| Crystal | Symmetry | Functional | Result |
|---|---|---|---|
| Pt₂ZnAl₂ | P3̄m1 | DFT-r2SCAN | number of electrons in occupied 5d states per Pt atom 9.2; band center ε_5d − E_F of occupied Pt states -3.89 eV; number of electrons in occupied 3d states per Zn atom 10; band center ε_3d − E_F of occupied Zn states -7.45 eV; number of electrons in occupied 3p states per Al atom 2.3; band center ε_3p − E_F of occupied Al states -3.90 eV |
| Au₂Sn₂Bi | P4/mbm | DFT-r2SCAN | number of electrons in occupied 5d states per Au atom 9.6; band center ε_5d − E_F of occupied Au states -4.81 eV; number of electrons in occupied 5s states per Sn atom 1.8; band center ε_5s − E_F of occupied Sn states -6.64 eV; number of electrons in occupied 5p states per Sn atom 2.4; band center ε_5p − E_F of occupied Sn states -3.60 eV |
| RbSrCl₃ | Pnma | r2SCAN+rVV10 | number of electrons in occupied 4p states per Rb atom 6.0; VBM-referenced center of mass of the occupied Rb 4p partial DOS -8.06 eV; number of electrons in occupied 3p states per Cl atom 5.8; VBM-referenced center of mass of the occupied Cl 3p partial DOS -0.60 eV |
| Mg₂ZrO₄ | C2/m | DFT-r2SCAN | number of electrons in occupied 4d states per Zr atom 1.7; VBM-referenced center of mass of the occupied Zr 4d partial DOS -2.90 eV; number of electrons in occupied 2p states per O atom 5.2; VBM-referenced center of mass of the occupied O 2p partial DOS -1.81 eV |
| ZrRuPdGa | I4̄m2 | DFT-r2SCAN | number of electrons in occupied 4s states per Ga atom 1.2; band center ε_4s − E_F of occupied Ga states -7.13 eV; number of electrons in occupied 4p states per Ga atom 2.3; band center ε_4p − E_F of occupied Ga states -3.42 eV |
| Ba3Sc2Sb4 | C2/m | r2SCAN+rVV10 | number of electrons in occupied 5p states per Ba atom 6.0; VBM-referenced center of mass of the occupied Ba 5p partial DOS -14.01 eV; number of electrons in occupied 3d states per Sc atom 1.7; VBM-referenced center of mass of the occupied Sc 3d partial DOS -1.99 eV; number of electrons in occupied 5s states per Sb atom 1.7; VBM-referenced center of mass of the occupied Sb 5s partial DOS -8.89 eV |
| Rb2PbCl4 | Pbam | r2SCAN+rVV10 | number of electrons in occupied 4p states per Rb atom 6.0; VBM-referenced center of mass of the occupied Rb 4p partial DOS -9.12 eV; number of electrons in occupied 6s states per Pb atom 2.0; VBM-referenced center of mass of the occupied Pb 6s partial DOS -5.94 eV; number of electrons in occupied 6p states per Pb atom 1.2; number of electrons in occupied 3p states per Cl atom 5.6 |
| Pd₆AgSn | P4/mmm | DFT-r2SCAN | number of electrons in occupied 5p states per Sn atom 2.4; band center ε_5p − E_F of occupied Sn states -4.26 eV |
| Mg₂IrCu | Fm3̄m | DFT-r2SCAN | number of electrons in occupied 5d states per Ir atom 8.8; band center ε_5d − E_F of occupied Ir states -2.21 eV; number of electrons in occupied 3d states per Cu atom 9.8; band center ε_3d − E_F of occupied Cu states -3.05 eV |
| Nb₂RhAu | P4/mmm | DFT-r2SCAN | number of electrons in occupied 4d states per Nb atom 4.3; band center ε_4d − E_F of occupied Nb states -2.32 eV; number of electrons in occupied 4d states per Rh atom 8.3; band center ε_4d − E_F of occupied Rh states -2.81 eV; number of electrons in occupied 5d states per Au atom 9.4; band center ε_5d − E_F of occupied Au states -5.71 eV |
| niobium(II) sulfide | Cm | DFT-r2SCAN | number of electrons in occupied 4d states per Nb atom 4.3; band center ε_4d − E_F of occupied Nb states -2.78 eV; number of electrons in occupied 3p states per S atom 4.3; band center ε_3p − E_F of occupied S states -5.13 eV |
| C₆H₅N₂Cl | P1̄ | r2SCAN+rVV10 | number of electrons in occupied 2p states per C atom 2.6; VBM-referenced center of mass of the occupied C 2p partial DOS -5.03 eV; number of electrons in occupied 1s states per H atom 0.6; VBM-referenced center of mass of the occupied H 1s partial DOS -6.17 eV; number of electrons in occupied 2p states per N atom 3.4; VBM-referenced center of mass of the occupied N 2p partial DOS -4.57 eV |